Computed values

Q: What does r2SCAN meta-GGA give for intermetallic MgZrPt2Bi2 (space group I-42d) (T = 600 K)?
A: The cubic forces at classical thermal displacements percent of harmonic is 23, the four phonon percent of heat carrying phonons scattering is 13 and the tunnelling percent of conductivity is 6.

Task: estimate the HSE06 hybrid DFT result for AgSrTeF (space group P4/nmm).
Answer: electronic permittivity 5.50, refractive index 2.35, birefringence 0.277, reflectance below the gap 0.162 and electronic polarisability 13.0 Å³ per formula unit